Simulation summary

compound; space group; system; method; remark; result
alpha-Ga4GeO8; -; Ge interstitial; HSE06; further charges may be stable; "transition level ε(4+/2+) measured from the VBM 2.28 eV; transition level ε(4+/2+) measured down from the CBM 2.00 eV; transition level ε(2+/0) measured from the VBM 3.83 eV; transition level ε(2+/0) measured down from the CBM 0.45 eV"
AgCuCdGeSe4; I-4, tetragonal; Ag monovacancy; HSE06; -; "acceptor ionization energy (0/1-) 0.05 eV; transition level ε(0/1-) measured down from the CBM 0.76 eV"
Mg2CdSe3 (magnesium cadmium selenide); Cc, monoclinic; Cd-site Tm; r2SCAN+rVV10 with HSE06 band edges; 4f levels left out; "transition level ε(1+/0) measured from the VBM 2.84 eV; donor ionization energy (1+/0) 0.05 eV"
Ag2InGaSe4 (silver indium gallium selenide); I-4, tetragonal; Se-site N; r2SCAN+rVV10 with HSE06 band edges; -; "acceptor ionization energy (0/1-) 0.36 eV; transition level ε(0/1-) measured down from the CBM 0.83 eV"